DFT results

At the HSE level, a Ga vacancy near the interface of SiO2 on the polar faces of GaN (interface 1: Ga-polar GaN(0001) against SiO2, site 0.6 Å into GaN with 3 N and 1 O neighbours) (remark: one site in one model; includes a wider rearrangement of the stack; this method missed its lab check) shows a transition level above valence band of GaN (+1/-2) of 2.67 eV, a transition level below conduction band of GaN (+1/-2) of 0.54 eV, a transition level above valence band of amorphous SiO2 (+1/-2) of 3.71 eV and a transition level below conduction band of amorphous SiO2 (+1/-2) of 3.76 eV. According to TASK, an H interstitial near the interface of pseudomorphic Al0.5Ga0.5N with GaN(0001) (GaN side of interface 2, 5.1 Å in, N face (000-1) against Al0.5Ga0.5N, bonds to 1 N when q = +1, to 3 Ga when q = -1) (remark: one site in one model; a metastable level in HSE06; the same calculation in HSE06 missed its lab check) has a transition level above valence band of GaN (0/-1) of 1.47 eV. According to r²SCAN, the Ga_Al centre near the interface of Al2O3-capped GaN(0001) (amorphous Al2O3 on GaN(000-1) (N face), interface no. 2, 4.9 Å from the interface into the Al2O3, site with 5 O nearest neighbours) (remark: one site in one model; one charge is only metastable; includes a wider rearrangement of the stack; not converged with the cell's size; the same calculation in HSE06 missed its lab check) has a transition level above valence band of GaN (0/-2) of 3.63 eV. According to TASK, F on N's site near the interface of Si3N4 on the polar faces of GaN (1.2 Å into the GaN from interface 1, the Ga face, (0001), of GaN against Si3N4) (remark: one site in one model; the same calculation in HSE06 missed its lab check) has a transition level above valence band of GaN (+2/0) of 2.34 eV.